Within GGA-PBEsol, Au at the Σ5 symmetric tilt grain boundary with [001] tilt axis and (210) GB plane in bcc Mo (A = 0.89 nm² per solute) (remark: the same calculation in r2SCAN missed its lab check) is found to have a solute segregation energy to the lowest-energy site from a substitutional site in bulk Mo (negative if bound) of -1.27 eV.